Computed values

reaction Ru(EtCp)(dmpd)* → Ru(EtCp)* + dmpd* on Ru(0001) precovered with 1.3 (EtCp) per nm², 1.59 nm² cell, dmpd: 2,4-dimethylpentadienyl
functional: optB88-vdW//rev-vdW-DF2
remark: the same calculation in rev-vdW-DF2 missed its lab check on clean surfaces' barriers; only an estimate, as no saddle converged; the clean surface's value is doubtful; it binds differently on the clean surface
transition-state energy relative to that on the clean surface, both referenced to the gas phase: 1.57 eV

bond scission in CH<sub>3</sub>CCHCCH<sub>3</sub>* forming CH<sub>3</sub>CCHCCH<sub>2</sub>* + H* on Al-terminated θ-CuAl<sub>2</sub>(001) after preadsorption of 10.9 O atoms nm⁻², A = 1.46 nm²
functional: RPBE//rev-vdW-DF2
remark: the layer has a lower arrangement that the search missed; the barrier may be too high, as the path starts above the reactants' lowest state; the surface itself rearranges; the layer rearranges into a higher form than its reference, and a lower one may exist; may include a further rebuilding of the surface
transition-state energy relative to that on the clean surface, both referenced to the gas phase: 2.10 eV

HCOO* → CO<sub>2</sub>* + H* on Ir(111) already carrying 13.6 × 10¹⁴ F adatoms/cm², A = 1.03 nm²
functional: RPBE//rev-vdW-DF2
remark: the barrier may be too high, as the path starts above the reactants' lowest state; the saddle is mainly another motion than the bond's breaking; it binds differently on the clean surface
transition-state energy relative to that on the clean surface, both referenced to the gas phase: 0.20 eV

reaction of adsorbed H<sub>2</sub> with adsorbed F to give adsorbed HF and adsorbed H on Mo(110) pre-covered with 10.7 F atoms per nm², A = 1.12 nm²
functional: RPBE//rev-vdW-DF2
remark: the layer has a lower arrangement that the search missed; the clean surface's value is doubtful
transition-state energy relative to that on the clean surface, both referenced to the gas phase: 0.82 eV

reaction Al(CH3)* → Al* + CH3* on Al/Sc-terminated Al3Sc(111) precovered with 9.5 C per nm², A = 1.16 nm²
functional: RPBE//rev-vdW-DF2
remark: the layer has a lower arrangement that the search missed; the barrier may be far too high, as the path may not begin at the reactant's lowest pose; the surface itself rearranges; may include a further rebuilding of the surface; the top lies below the separated reactants or products
transition-state energy relative to that on the clean surface, both referenced to the gas phase: -1.23 eV

reaction Rh(acac)(cod)* → Rh(CH3C(O)CHC(CH2)O)(cod)* + H* on Rh(111) precovered with 0.6 acac per nm², 1.57 nm² cell, acac: acetylacetonate, cod: 1,5-cyclooctadiene
functional: RPBE//rev-vdW-DF2
transition-state energy relative to that on the clean surface, both referenced to the gas phase: 0.18 eV

reaction SiH2Cl2* → SiH2Cl* + Cl* on Si-terminated C54-TiSi2(111) precovered with 10.3 Cl per nm², A = 1.36 nm²
functional: rev-vdW-DF2
remark: this method missed its lab check on clean surfaces' barriers; the layer has a lower arrangement that the search missed; the surface itself rearranges; counts from the reactant's rearranged layer; may include a further rebuilding of the surface; only an estimate, as no saddle converged; it binds differently on the clean surface; the clean surface's value is doubtful
transition-state energy relative to that on the clean surface, both referenced to the gas phase: 3.07 eV

the reaction Ni(CO)4* → Ni(CO)3* + CO* on Al/Ni-terminated NiAl(110) precovered with 5.3 CH3 per nm², 0.94 nm² cell
functional: rev-vdW-DF2
remark: this method missed its lab check on clean surfaces' barriers; counts from the reactant's rearranged layer; the top may be too high, as its layer is in a higher form than the reactant's; it binds differently on the clean surface
transition-state energy relative to that on the clean surface, both referenced to the gas phase: 0.06 eV